According to HSE06, an Al atom (bonded to 5 O at 1.83 to 2.03 Å; 1.8 Å from the defect's centre; 1.7 Å into the amorphous Al2O3 from the interface) at an O vacancy (charge +2; 0.1 Å into the amorphous Al2O3 from the interface) in a stack of a-ZrO2/a-Al2O3 stack (remark: one small model of the interface; includes a wider rearrangement of the stack; atoms move off their sites; the defect has rebonded away from its first site) has an Al IAO charge (ground state) of 1.27 e.
At the HSE06 level, an Al atom (bonded to 4 O at 1.77 to 1.96 Å and 1 F at 1.78 Å; bonded to the added F; 3.3 Å into the amorphous Al2O3 from the other interface) at an O vacancy with added 2 F (charge 0; 5.6 Å into the amorphous Al2O3 from the interface) in a stack of a-Al2O3/a-InGaZnO4 stack (remark: one small model of the interface) shows an Al IAO charge (ground state) of 1.35 e.